With r2SCAN, we obtain for trigonal NaMn₂InS₄ (P3̄m1, no. 164) a largest atomic moment of 4.13 μB, a magnetisation of 0.00 T and a lead of parallel spins over the best other order of -129 meV per magnetic atom.
With r2SCAN, we obtain for tetragonal CoMnO₄ (P4̄2₁m, no. 113) a largest atomic moment of 2.31 μB, a magnetisation of 0.00 T, a size of the spin polarisation at Fermi level of 0.0 % and a lead of parallel spins over the best other order of -17.8 meV per magnetic atom.
Calculations on orthorhombic Eu₂BrClF₂ (Pmma, no. 51) with r2SCAN (remark: the magnetic order is undecided) yield a largest atomic moment of 6.78 μB, a magnetisation of 1.33 T and a lead of parallel spins over the best other order of 0.0 meV per magnetic atom.
Calculations on CsMnFeF6 (Imma) with r²SCAN+U yield a largest atomic moment of 4.18 μB, a magnetisation of 0.00 T and a lead of parallel spins over the best other order of -75.2 meV per magnetic atom.